{"compound": "cubic FeAl2", "space_group": "Fd-3m", "system": "neutral vacancy on the Al sublattice (VAl) (12-fold site), 24-atom cell, Al-rich", "method": "DFT-PBEsol", "energy of formation [eV]": 2.07}
{"compound": "orthorhombic Au5Ag", "space_group": "Amm2", "system": "neutral O interstitial (O_i), 36-atom cell, Ag-rich", "method": "SevenNet-0 (machine-learned potential)", "energy of formation [eV]": 0.79}
{"compound": "triclinic HgZn2SeTe2", "space_group": "P1", "system": "neutral vacancy on the Te sublattice (VTe) (site 1 of 4), 24-atom cell, from the pure elements", "method": "r²SCAN+D3(BJ)-ATM", "energy of formation [eV]": 1.81}
{"compound": "cubic Fe3Ni20B6", "space_group": "Fm-3m", "system": "neutral vacancy on the B sublattice (VB), 29-atom cell, from the pure elements", "method": "DFT-PBEsol", "energy of formation [eV]": 1.89}
{"compound": "monoclinic CdZn4S2Te3", "space_group": "Cm", "system": "neutral vacancy on the Zn sublattice (VZn) (site 1 of 4), 30-atom cell, from the pure elements", "method": "DFT-HSE06", "remark": "doubtful: it includes the strain energy of another functional's geometry", "energy of formation [eV]": 3.44}
{"compound": "HfZr4C5", "space_group": "C2/m", "system": "neutral C vacancy (site 1 of 3), 30-atom cell, from the pure elements", "method": "BEEF-vdW", "remark": "doubtful: it includes the strain energy of another functional's geometry", "energy of formation [eV]": 0.93}
{"compound": "tetragonal ZrCoPt2", "space_group": "P4/mmm", "system": "neutral vacancy on the Zr sublattice (VZr), 32-atom cell, from the pure elements", "method": "r²SCAN+rVV10", "energy of formation [eV]": 3.93}
{"compound": "triclinic BaCuBiTe3", "space_group": "P-1", "system": "neutral vacancy on the Bi sublattice (VBi), 36-atom cell, from the pure elements", "method": "AM05", "remark": "doubtful: it includes the strain energy of another functional's geometry", "energy of formation [eV]": 2.26}